Computed values

clean (110) surface of Cu, reaction SiH2Cl2 → SiH2Cl* + Cl* (dissociative adsorption), A = 1.08 nm² per surface cell by r2SCAN+rVV10 (remark: this method missed its lab check on barriers; a lower path may exist) -> activation barrier (from the adsorbed state) 0.05 eV, transition-state energy (relative to the separated reactants) -1.33 eV, overall barrier (largest rise from any state to a later one) 0.05 eV
amorphous GeSe, reaction Ge-Se + HF → Ge-F + H-Se of one molecule with one Ge-Se bond, at one 2.37 Å bond picked as typical, with the attacked Ge bonded to 2 Se and 2 Ge, and the leaving Se to 2 Ge at an angle of 107° to the bond by r2SCAN+rVV10 (remark: barely checked against measurements; a learned potential made the glass; other bonds change too; probably about 0.2 eV too low, to judge by coupled cluster on molecules) -> activation barrier (from the molecule's lowest state beside the bond) 0.79 eV
Si0.5Ge0.5(100)-(2×1), with one Cl on each dimer atom, etch step Cl2(g) → Cl (held as an anion, near the surface but with no covalent bond to it) + Cl (on the site's own Ge and its neighbour Si), with the surface's Ge-Si (the named bond) parted (the first reaction of Cl2 near the Ge-Si dimer bond of (*Si)2(*SiCl)GeCl), near the site: one Si atom starts bonded to Cl at 2.04, Ge at 2.38, Ge at 2.39, Ge at 2.46 Å, 1.22 nm² cell by rev-vdW-DF2//r2SCAN+rVV10 (remark: r2SCAN+rVV10 missed its lab check on barriers; another bond may react more easily; one random arrangement of the alloy) -> activation barrier (from the adsorbed state) 0.45 eV, transition-state energy (relative to the separated reactants) 0.26 eV, reverse barrier 0.51 eV, overall barrier (largest rise from any state to a later one) 0.45 eV
InAs(110) surface without adsorbates, reaction AlMe3 → AlMe2* + Me* (dissociative adsorption), A = 1.57 nm² per surface cell by ωB97M-V//r2SCAN+rVV10 (remark: r2SCAN+rVV10 missed its lab check on barriers) -> activation barrier (from the adsorbed state) 0.43 eV, transition-state energy (relative to the separated reactants) -0.79 eV, reverse barrier 0.38 eV
α-quartz SiO2 (0001), 9.7 F/nm², etch step (*O)2SiF2 + F(g) → (*O)SiF3 + *O• (F• breaking the Si-O back bond, from the Si side), surface area of 1.44 nm² per cell by rev-vdW-DF2//r2SCAN+rVV10 (remark: r2SCAN+rVV10 missed its lab check on barriers; semilocal DFT tends to lower or remove radicals' barriers) -> activation barrier (from the adsorbed state) 0.10 eV, transition-state energy (relative to the separated reactants) -0.37 eV, reverse barrier 0.45 eV
amorphous HfAl2O5, reaction Hf-O + NH3 → Hf-NH2 + H-O of one molecule with one Hf-O bond, at one 1.96 Å bond picked for a low product, with the attacked Hf bonded to 6 O, and the leaving O to 2 Hf at an angle of 139° to the bond by PBE0-D3(BJ) on r2SCAN+rVV10 geometries (remark: barely checked against measurements; a learned potential made the glass; other bonds change too; probably about 0.2 eV too low, to judge by coupled cluster on molecules; the search is unsure in glasses with a metal; includes the molecule's move from another atom, where it may react more easily; leaves out any barrier to the bond's final parting) -> activation barrier (from the molecule's lowest state beside the bond) 1.07 eV
bare TiN(100), reaction NH3 → NH2* + H* (dissociative adsorption), 1.16 nm² cell by rev-vdW-DF2//r2SCAN+rVV10 (remark: r2SCAN+rVV10 missed its lab check on barriers; its electronic state is in doubt) -> activation barrier (from the adsorbed state) 1.07 eV, transition-state energy (relative to the separated reactants) 0.21 eV, reverse barrier 0.06 eV
H-passivated diamond(111), one H on each top C atom, etch step F2(g) → 2 F (near the surface, with no covalent bond to it), with none of the surface's bonds parted, where those two aren't free atoms, but lie 2.0 Å apart as the molecule's anion (the first reaction of F2 near the C-C back bond of (*C)3CH), simulation cell of 0.88 nm² by r2SCAN+rVV10 (remark: this method missed its lab check on barriers; a spin crossing wasn't calculated; another bond may react more easily; no saddle was found) -> activation barrier (from the start of the path) 0.00 eV
bare Ge(100), with buckled dimers (p(2×2)), reaction SiH3(NiPr2) → SiH3* + NiPr2* (dissociative adsorption), 1.28 nm² cell by r2SCAN+rVV10 (remark: this method missed its lab check on barriers) -> activation barrier (from the adsorbed state) 0.66 eV, transition-state energy (relative to the separated reactants) -0.30 eV, reverse barrier 0.79 eV, overall barrier (largest rise from any state to a later one) 0.66 eV
adsorbate-free Si(001)-(2×1) strained biaxially by −1.5% in the surface plane, reaction Bi (adatom) + Si (top layer) → Bi (top layer) + Si (adatom) (an adatom's exchange into the top layer), A = 2.29 nm² per surface cell by r2SCAN+rVV10 (remark: not checked against measurements; a structure isn't fully relaxed; its electronic state is in doubt; may be too high, as neighbouring dimers tilt alike at a saddle) -> activation barrier 1.38 eV, reverse barrier 1.51 eV
amorphous In2O3, reaction In-O + H2S → In-SH + H-O of one molecule with one In-O bond, at one 2.1 Å bond picked as typical, with the attacked In bonded to 5 O, and the leaving O to 4 In at angles of 99°, 106° and 126° to the bond by r2SCAN+rVV10 (remark: barely checked against measurements; a learned potential made the glass; other bonds change too; probably about 0.2 eV too low, to judge by coupled cluster on molecules; the search is unsure in glasses with a metal) -> activation barrier (from the molecule's lowest state beside the bond) 0.17 eV
amorphous Ta2O5, reaction Ta-O + HCl → Ta-Cl + H-O of one molecule with one Ta-O bond, at the bond with the lowest transition state found by PBE0-D3(BJ) on r2SCAN+rVV10 geometries (remark: barely checked against measurements; a learned potential made the glass; probably about 0.2 eV too low, to judge by coupled cluster on molecules; the search is unsure in glasses with a metal; the molecule may have easier ways to react; the attacked bond doesn't fully break; a higher saddle may lie on the way) -> activation barrier (from the molecule's lowest state beside the bond) 0.26 eV